formula & symmetry & system & functional & remark & result \\
\hline
orthorhombic V6WMo & Amm2, orthorhombic & Ta(Mo), 1 in 4 & OFR2 & - & near-Fermi-level density of states (DOS, window half-width ≈ 0.4 eV) 1.333 states/eV per atom \\
triclinic Bi2Se3 & P-1, triclinic & neutral V(Bi) (site 2 of 2), 30-atom cell, Bi-rich & DFT-PBEsol & - & formation enthalpy 3.70 eV \\
cubic Na & Im-3m, cubic & Bi(Na), 1 in 32 & r2SCAN+SOC & - & substitution energy -1.35 eV \\
triclinic Hg2Zn3CdS2Se4 & P1, triclinic & - & SG4 & - & effective mass of electrons 0.05 m_e \\
4Hb-TaSe2 & P63/mmc & Ni substituting for Ta (site 2 of 2), 1 in 12 & DFT-PBEsol & doubtful: it includes the strain energy of another functional's geometry & substitution energy 2.90 eV \\
tetragonal Y8Ge5Te & I-4, tetragonal & Si(Ge) (site 1 of 2), 1 in 10 & r2SCAN+rVV10 & - & substitution energy 0.41 eV \\
orthorhombic Ge4SSe3 & Cmc2_1, orthorhombic & - & DFT (LDA) & - & computed E_g^dir 0.875 eV \\
cubic Np4As3P & Im-3m, cubic & - & LDA (VWN) & doubtful: it includes the strain energy of another functional's geometry & ΔE_mix vs. Pm-3m NpAs and Pm-3m NpP 11.94 meV atom⁻¹ \\
AlB2-type YSi2 & - & - & DFT-PBEsol & - & near-Fermi-level density of states (DOS, window half-width ≈ 0.4 eV) 0.523 states/eV per atom \\
rhombohedral BaTi4S8 & R-3m, rhombohedral & neutral Ba(i), 26-atom cell & DFT-PBEsol & - & near-Fermi-level density of states (DOS, window half-width ≈ 0.4 eV) 0.530 states/eV per atom \\
stannite Cu2ZnSiTe4 & I-42m & Nb substituting for Zn, 1 in 4 & DFT-PBEsol & - & substitution energy 2.10 eV \\
hexagonal Y4ZnN3 & P6_3/mmc, hexagonal & - & BEEF-vdW & - & near-Fermi-level density of states (DOS, window half-width ≈ 0.4 eV) 0.436 states/eV per atom \\